Computed values

Q: What does PBE0-D3(BJ)//ωB97X-D3(BJ) give for the gas-phase ion-pair formation e⁻ + RuCpMe(CO)2 → RuMe(CO)2⁺ + Cp⁻ + e⁻ (remark: not checked against measurements)?
A: The 0 K thermochemical limit for the reaction is 9.56 eV.

Task: estimate the r2SCAN-D4//ωB97X-D3(BJ) result for the gas-phase dissociative electron attachment e⁻ + AlMe2(OPh) → AlMe(OPh)⁻ + CH3 (remark: not checked against measurements).
Answer: 0 K thermochemical limit for the reaction 1.97 eV

Q: What does B2GP-PLYP-D3(BJ)//ωB97X-D3(BJ) give for the gas-phase electron-impact dissociative ionization CH₂SiH₃ + e⁻ → CH₂⁺ + SiH₃ + 2e⁻ (parent molecule: silylmethyl radical) (remark: not checked against measurements)?
A: The 0 K thermochemical limit for the reaction is 14.38 eV.

Q: What does B2GP-PLYP-D3(BJ)//ωB97X-D3(BJ) give for the gas-phase dissociative electron attachment e⁻ + Si(nBu)Cl3 → Si(nBu)Cl2 + Cl⁻ (remark: not checked against measurements)?
A: The 0 K thermochemical limit for the reaction is 1.23 eV.

Q: What does B2GP-PLYP-D3(BJ)//ωB97X-D3(BJ) give for the gas-phase dissociative ionization e⁻ + HfCl3(acac) → HfCl2(acac) + Cl⁺ + 2 e⁻ (acac: acetylacetonato) (remark: not checked against measurements)?
A: The 0 K thermochemical limit for the reaction is 17.30 eV.

Q: What does PBE0-D3(BJ)//ωB97X-D3(BJ) give for CuCl⁻ formation from gaseous CuCl(N₂) by electron-induced dipolar dissociation with loss of N₂⁺ (remark: not checked against measurements)?
A: The 0 K thermochemical limit for the reaction is 15.45 eV.

Task: estimate the PBE0-D3(BJ)//ωB97X-D3(BJ) result for the gas-phase ion-pair formation e⁻ + InMe2(nPr) → InMe2⁻ + nPr⁺ (rearranged) + e⁻ (remark: not checked against measurements).
Answer: 0 K thermochemical limit for the reaction 8.44 eV

Q: What does CCSD(T)//ωB97X-D3(BJ) give for the gas-phase dissociative electron attachment e⁻ + SMe → CH3 + S⁻ (parent molecule: methanethiyl radical) (remark: not checked against measurements)?
A: The 0 K thermochemical limit for the reaction is 0.99 eV.

Q: What does r2SCAN-D4//ωB97X-D3(BJ) give for the gas-phase ion-pair formation e⁻ + SbHCl → SbCl⁺ + H⁻ + e⁻ (remark: not checked against measurements)?
A: The 0 K thermochemical limit for the reaction is 10.28 eV.

Q: What does r2SCAN-D4//ωB97X-D3(BJ) give for dissociative electron ionisation of an isolated SeCl molecule into Se⁺, neutral Cl and 2 outgoing electrons (remark: not checked against measurements)?
A: The 0 K thermochemical limit for the reaction is 12.63 eV.

Task: estimate the CCSD(T)//ωB97X-D3(BJ) result for the gas-phase dissociative electron attachment e⁻ + AlMe2(iBu) → AlMe(iBu) + CH3⁻ (remark: not checked against measurements).
Answer: 0 K thermochemical limit for the reaction 3.49 eV

Task: estimate the PBE0-D3(BJ)//ωB97X-D3(BJ) result for the gas-phase dissociative ionization e⁻ + SiMe2F → SiMeF + CH3⁺ + 2 e⁻ (remark: not checked against measurements).
Answer: 0 K thermochemical limit for the reaction 12.49 eV

Task: estimate the B2GP-PLYP-D3(BJ)//ωB97X-D3(BJ) result for the electron-impact fragmentation of AlHF₂ gas into the cation AlF₂⁺ and the atomic anion H⁻ (remark: not checked against measurements).
Answer: 0 K thermochemical limit for the reaction 11.72 eV

Task: estimate the B2GP-PLYP-D3(BJ)//ωB97X-D3(BJ) result for the gas-phase ion-pair formation e⁻ + GaCl2(OtBu) → GaCl2⁻ + OtBu⁺ (rearranged) + e⁻ (remark: not checked against measurements).
Answer: 0 K thermochemical limit for the reaction 6.66 eV

Task: estimate the r2SCAN-D4//ωB97X-D3(BJ) result for the electron-impact fragmentation of GeH₂Cl gas into the cation GeHCl⁺ and the atomic anion H⁻ (remark: not checked against measurements).
Answer: 0 K thermochemical limit for the reaction 10.60 eV

Q: What does B2GP-PLYP-D3(BJ)//ωB97X-D3(BJ) give for the gas-phase dissociative electron attachment e⁻ + GeMe3F → GeMe3 + F⁻ (remark: not checked against measurements)?
A: The 0 K thermochemical limit for the reaction is 2.41 eV.